DFT results

With HSE06 ΔSCF on r²SCAN+rVV10 geometries, we obtain for a surface Hf atom (bonded to 6 O, and to O of the adsorbate; 1.1 Å below the adsorbate-free surface's top heavy atom) beside reacted HCOOH (split into CHO2 (on Hf) and H (on O)) on bare, unpassivated (001) surface of the monoclinic polymorph of HfO2 (adsorbate coverage of 0.95 per nm²) (remark: its lab check passed, but had no case like this; the surface is metastable, as it has a lower form; other products may be lower; less sure for a transition metal in a compound) a ΔBE(Hf 4f7/2) vs. the substrate peak of 0.31 eV.